Simulation summary

Crystal, Symmetry, Functional, Mean Zn–neighbor distance (2 nearest neighbors) [angstrom]
Al3Y4Zn3, "Amm2, orthorhombic", r2SCAN, 2.598